Simulation summary

- monoclinic Cs<sub>12</sub>BiHg<sub>12</sub>Sb<sub>11</sub>Se<sub>36</sub> (Cm, no. 8), (001) surface plane: r2SCAN meta-GGA surface energy 0.22 J/m2
- Sc5Si3 (P63/mcm), (0001) surface: r2SCAN+rVV10 surface energy 1.60 J/m2
- monoclinic P<sub>2</sub>Te<sub>2</sub>O<sub>9</sub> (Cc, no. 9), (010) surface plane: r2SCAN meta-GGA surface energy 0.77 J/m2
- triclinic Ag<sub>8</sub>Cd<sub>15</sub>Ga<sub>8</sub>SnS<sub>32</sub> (P1, no. 1), (01-1) surface plane: r2SCAN meta-GGA surface energy 0.30 J/m2
- rhombohedral Ca<sub>2</sub>Mg<sub>2</sub>Al<sub>15</sub> (R-3m, no. 166), (11-23) surface plane: r2SCAN meta-GGA surface energy 0.83 J/m2
- Y3Zr2N4 (P-3m1), (01-13) surface: r2SCAN meta-GGA surface energy 1.23 J/m2
- Ba11Sr4ScO16 (I4/mmm), (103) surface: r2SCAN meta-GGA surface energy 0.48 J/m2
- tetragonal Rb<sub>3</sub>Ta(O<sub>2</sub>)<sub>4</sub> (I-42m, no. 121), (110) surface plane: r2SCAN meta-GGA (remark: may be polar) surface energy 0.52 J/m2
- monoclinic Ca<sub>2</sub>Pt<sub>2</sub>Ge (C2/c, no. 15), (110) surface plane: DFT-LDA surface energy 1.11 J/m2
- orthorhombic SmPdSn (Pnma, no. 62), (101) surface plane: r2SCAN meta-GGA surface energy 1.00 J/m2
- tetragonal Mg<sub>3</sub>Ag<sub>7</sub>In<sub>2</sub> (I4/mmm, no. 139), (101) surface plane: r2SCAN meta-GGA surface energy 0.94 J/m2
- orthorhombic Sr<sub>3</sub>Ni<sub>2</sub>Al<sub>9</sub> (Immm, no. 71), (001) surface plane, no spin: r2SCAN+rVV10 surface energy 1.02 J/m2
- Lu2Ag2Sn (P4/mbm), (201) surface: r2SCAN meta-GGA surface energy 1.07 J/m2
- monoclinic Tb<sub>3</sub>Co<sub>2</sub>Ge<sub>4</sub> (C2/m, no. 12), (20-1) surface plane: r2SCAN meta-GGA surface energy 1.24 J/m2
- tetragonal K<sub>2</sub>CuCl<sub>5</sub> (I4mm, no. 107), (001) surface plane: r2SCAN+rVV10 surface energy 0.26 J/m2
- hexagonal Nb<sub>2</sub>Co<sub>12</sub>P<sub>7</sub> (P-6, no. 174), (20-21) surface plane: r2SCAN meta-GGA surface energy 2.10 J/m2